First-principles data

Compound	Space group	Case	Method	Result	lab value
orthorhombic W$_2$Si	Fddd	-	r2SCAN	H$_2$O adsorption energy (r2SCAN) -1.07 eV; NH$_3$ adsorption energy (r2SCAN) -1.58 eV; E$_{ads}$(H$_2$O) − E$_{ads}$(NH$_3$) (r2SCAN) 0.503 eV	-
tetragonal In$_2$AsSe	P4/mmm	-	PBEsol	net magnetic moment μ 0.00 Bohr magnetons per atom	-
rhombohedral Ta$_6$C$_3$N (10$\bar{1}$4)	R3	-	r2SCAN	γ$_{surf}$ 2.91 J/m²	-
BaSn2S5	Pccn	-	r2SCAN	formation energy from the elements -1.02 eV per atom	-
A15 Nb$_3$Pt	-	-	PBEsol	rigidity modulus 88 GPa; Young's modulus 234 GPa	-
Ti2TaO6	P-31m	-	r2SCAN	formation energy from the elements -3.19 eV per atom	-
MgF2	Pa-3	-	HSE06	theoretical smallest direct gap 9.39 eV	MgF2 (P42/mnm): band gap 12.2 eV
triclinic MgCd$_{16}$Zn$_{16}$Te$_{24}$Se$_8$	P1	no spin	r2SCAN+rVV10	theoretical bandgap 0.15 eV	-
Mn5Ge	Cmmm	-	r2SCAN	formation energy from the elements -0.09 eV per atom	-
spinel CuCr$_2$Te$_4$	-	-	r2SCAN	rigidity modulus 23 GPa; Young's modulus 61 GPa	-
monoclinic Y$_3$ZrN$_4$	C2/m	-	r2SCAN	mass per unit volume 6.21 g cm⁻³; signed distance to the hull of all other phases (positive above) 1 meV atom⁻¹; cohesive energy (E$_{coh}$) 6.62 eV per atom; total density of states (TDOS) at E$_F$ 0.16 per eV per atom	-
tetragonal ScZnIn$_2$	P4/mmm	-	r2SCAN+rVV10	formation energy from the elements -0.40 eV per atom	-